DFT results

Within PBE, the (10-10) surface of Zr3Te2S in R32 (5.5 Å film) is found to have a surface energy of 0.87 J/m².
Within LDA, the (11-20) surface plane of Ni2AsI in P-6m2 (7.5 Å thick layer) is found to have a surface energy of 0.67 J/m².
Within EAM (force field), the (311) surface plane of alpha-Al (6.1 Å thick layer) is found to have a surface energy of 1.02 J/m². When Al (fcc, Fm-3m) is measured, the mean surface energy is 1.1 J/m².
Within SevenNet-l3i5 (machine-learned potential), the (100) surface plane of InGa2As3 in Imm2 (6.1 Å thick layer) is found to have a surface energy of 0.52 J/m².
The (100) surface plane of ordered Ta0.5Nb0.5N in Amm2 (10.3 Å thick layer) was studied in PW91 (remark: doubtful: it includes the strain energy of another functional's geometry), where its surface energy equals 2.96 J/m².
The (11-20) surface plane of ordered Mg0.5Cd0.5Se in R3m (10.8 Å thick layer) was studied in r2SCAN+rVV10 (remark: doubtful: it includes the strain energy of another functional's geometry), where its surface energy equals 0.55 J/m².
The (110) surface plane of L10 TiAl (8.0 Å thick layer) was studied in PBEsol, where its surface energy equals 1.84 J/m².
The (111) surface plane of AuCu3-type YSn3 (10.7 Å thick layer) was studied in PET-MAD-S 1.6 (machine-learned potential), where its surface energy equals 0.45 J/m².
Within MS2, the (010) surface plane of In3GaP2As2 in Cm (6.2 Å thick layer) (remark: doubtful: it includes the strain energy of another functional's geometry) is found to have a surface energy of 0.69 J/m².
The (100) surface plane of Tl2CdGeTe4 in I-42m (12.5 Å thick layer) was studied in MACE-MPA-0 (machine-learned potential), where its surface energy equals 0.07 J/m².
The (100) surface plane of CoNbO4 in C2/m (5.8 Å thick layer) was studied in BLYP (remark: doubtful: it includes the strain energy of another functional's geometry), where its surface energy equals 0.64 J/m².
The (110) surface of L10 FeNi in P4/mmm (8.7 Å film) was studied in PBEsol, where its surface energy equals 2.79 J/m².